Computed values

Within WC, CaZn₃Te₄ in Pm is found to have a theoretical band gap of 0.9 eV.
Within PET-OMAD-S (machine-learned potential), SrZrAg2Zn2 in P-3m1 is found to have an elastic constant C44 of 15.80 GPa, a Poisson's ratio (Hill average) of 0.307, a longitudinal speed of sound in a polycrystal of 3.696 km/s, a transverse speed of sound in a polycrystal of 1.948 km/s and an elastic Debye temperature of 234.1 K.
Mo₂Ru in Fd3̄m was studied in DFT-HSE06, where its energy of formation equals 0.4 eV per atom.
BaSnO₂ in Pmmn was studied in DFT-PBEsol, where its volume equals 24 Å³ per atom.
Within SOGGA11, Ba₂SrLa₃N₃O₃ in Cm (remark: doubtful: it includes the strain energy of another functional's geometry) is found to have an energy of mixing from BaLaNO and SrLaNO in the R3m structure of 1.113 meV/atom.
ordered MgS₀.₂Se₀.₈ in Immm was studied in PET-OMat-S (machine-learned potential), where its volume equals 20 Å³ per atom.
Within DFT (LDA), HfMoS₃Te in P3m1 (pressure: 0.5 GPa) is found to have a density of states within about 0.2 eV of the Fermi level of 0.655 states/eV per atom.
Co₃PtN in Pm3̄m was studied in r2SCAN+SOC, where its density of states within about 0.2 eV of the Fermi level equals 0.818 states/eV per atom, its largest spin moment on one atom equals 1.756 μB and its largest orbital moment on one atom, in size equals 0.096 μB.
VSiO2 in R-3m was studied in DFT-r2SCAN (remark: without LO-TO splitting), where its top optical phonon equals 654 cm⁻¹.
BeInAlSe₄ in I4̄ was studied in mBJ, where its mean electron mass equals 0.25 electron masses.
YCuMnGe₂ in I4̄m2 was studied in MACE-MPA-0 (machine-learned potential) (remark: without LO-TO splitting), where its top optical phonon equals 222 cm⁻¹.
Within DFT-PBEsol, BaAgZnAs₂ in I4̄m2 is found to have a bulk modulus of 60 GPa.
Within DFT-r2SCAN, Zn2Ga3AlO8 in R-3m (-3% biaxial strain in the (0001) plane) is found to have a theoretical smallest direct gap of 3.830 eV.
Within GFN1-xTB (tight binding), Rh₇Sn in Fm3̄m is found to have a volume of 14 Å³ per atom.
Within DFT-PBEsol, Cs₅CuO₂Te in P4/mmm (remark: doubtful) is found to have a static permittivity of 12.
Sb₃AlN₃P in P3m1 (at the lattice parameters of In₃AlN₃P) was studied in DFT-r2SCAN, where its theoretical band gap equals 0.0 eV.